PET-MAD-S 1.6+D3(BJ) (machine-learned potential) gives Ge3Si3N8 (Pm) an average volume per atom of 11.2 A^3/atom. MACE-MPA-0 (machine-learned potential) gives LiPrTl2 (#166) (-2.4% (10-10) biaxial strain) an average volume per atom of 26.0 A^3/atom. PBE+D4 gives ordered Cd0.125Zn0.875Te (#160) (+2% (0001) biaxial strain) a CBM effective mass of 0.07 m_e. PBE predicts that CuAu-ordered GaP0.5As0.5 (+1% (001) biaxial strain) has a computed band gap of 0.69 eV. Experimentally, unstrained GaP0.5As0.5 (alloy, F-43m) has a band gap of 2.05 eV. PBE predicts that NaHgP (#186) has a computed band gap of 0.00 eV. PBE gives Ba3Zr2SnO9 (P4/mmm) (remark: doubtful: it includes the strain energy of another functional's geometry) a ΔE_f of -2.87 eV atom⁻¹. PBE predicts that ordered Ge0.5Si0.5C (#115) has a lowest Γ-point phonon frequency excluding acoustic modes (imaginary reported as negative) of 281.8 cm^-1, an orientationally averaged electronic relative permittivity ε_r,∞ of 7.574 and a directionally averaged long-wavelength refractive index of 2.752. rSCAN predicts that TiNbN2 (Pmm2) has an average volume per atom of 10.3 A^3/atom. HSE06@PBE gives Hf3Si3N8 (#44) a computed band gap of 2.67 eV. PBE predicts that HfTiMo2Si4 (#25) has an electronic DOS in a window of about ±0.2 eV centered on the Fermi energy of 0.512 states/eV per atom. CHGNet 0.3.0 (machine-learned potential) predicts that Bi2MnAlO6 (Amm2) has a lowest Γ-point phonon frequency excluding acoustic modes (imaginary reported as negative) of -45.92 cm^-1. r2SCAN predicts that Sc4GeAlC2 (#187) (-1.5% uniaxial deformation along [0001]) has an electronic DOS in a window of about ±0.2 eV centered on the Fermi energy of 0.324 states/eV per atom. PET-OMat-S (machine-learned potential) predicts that MgSc7 (#187) (-2.4% (0001) biaxial strain) has a ΔE vs. the undeformed cell of 8.933 meV per atom and an average in-plane stress (σ_xx + σ_yy)/2 (tensile > 0) of -2.522 GPa. vdW-DF-cx gives TlGaSb2 (#115) (remark: without LO-TO splitting) a top zone-centre optical mode of 191 cm^-1. PBE predicts that hexagonal Pd2Ge (#189) has an electronic DOS in a window of about ±0.2 eV centered on the Fermi energy of 0.239 states/eV per atom. PBE gives Bi4Ti3O12 (#12) a D_calc of 7.620 g/cm³, a mean distance to the closest neighbouring atom of 2.000 Å, an a-axis length of 5.548 Å, a unit cell dimension b of 5.449 Å, a cell length c of 16.99 Å and a conventional unit-cell parameter β of 96.22 °. Experiment gives Bi4Ti3O12 (phase not stated) a density of 8.04 g/cm³. PBE gives RuCo2 (#164) (using the RuIr2 cell parameters) a mean distance to the closest neighbouring atom of 2.675 Å and an average Co-site bond length (12 nearest neighbors) of 2.711 Å. PET-OMat-S (machine-learned potential) gives SiC4 (#160) a ΔE_f of 0.35 eV atom⁻¹. MACE-MPA-0 (machine-learned potential) gives HfGeSi2O8 (#35) a ΔE_f of -2.66 eV atom⁻¹. PBE+D3(BJ) predicts that Mo3VS8 (#187) (-3% (0001) biaxial strain) has an average volume per atom of 16.2 A^3/atom. PBEsol gives Mg2LaTaO6 (#148) (-2% (0001) biaxial strain) an average volume per atom of 12.4 A^3/atom. PET-OMat-S (machine-learned potential) predicts that ordered Ga0.875Al0.125As (#115) has a lowest Γ-point phonon frequency excluding acoustic modes (imaginary reported as negative) of 40.86 cm^-1. PBE+D3(BJ) gives Ag3Cu3AlSn (Pm) (+2.4% biaxial strain in the (001) plane) an electronic DOS in a window of about ±0.2 eV centered on the Fermi energy of 0.278 states/eV per atom. MACE-MPA-0+D3(BJ) (machine-learned potential) predicts that SnS2 (#227) has an average volume per atom of 22.7 A^3/atom. r2SCAN gives wurtzite ZnS a D_calc of 4.129 g/cm³, a mean distance to the closest neighbouring atom of 2.334 Å, an a-axis length of 3.808 Å, a cell length c of 6.242 Å and an average S-site bond length (4 nearest neighbors) of 2.335 Å. When it is measured, the density is 4.09 g/cm³ (wurtzite 2H, X-ray density) and a = 3.814, c = 6.257 Å (wurtzite). PBEsol gives W2MoO9 (Cmmm) (+3.6% biaxial strain in the (001) plane, other dimensions held) an average in-plane stress (σ_xx + σ_yy)/2 (tensile > 0) of 14.40 GPa. PET-OMat-S (machine-learned potential) gives In3Al2As3Sb2 (#160) a ΔE_f of -0.20 eV atom⁻¹. optB88-vdW gives ordered Ge0.625Si0.375 (#8) (+2% (001) biaxial strain) a ΔE vs. the undeformed cell of 7.969 meV per atom and an average in-plane stress (σ_xx + σ_yy)/2 (tensile > 0) of 2.722 GPa. r2SCAN predicts that Nb5CN4 (R-3m) (at 9 GPa) has a relative volume variation of -2.690 %. PBEsol gives rock salt SnP (-4.5% uniaxial deformation along [001]) a lowest Γ-point phonon frequency excluding acoustic modes (imaginary reported as negative) of 76.97 cm^-1. PBEsol gives Cs2CuSbF6 (#123) (2.5 GPa) an average volume per atom of 17.4 A^3/atom. r2SCAN predicts that ordered Ga0.4Al0.6P (#119) (6 GPa) has a hole effective mass (harmonic mean over directions) of 0.326 m_e.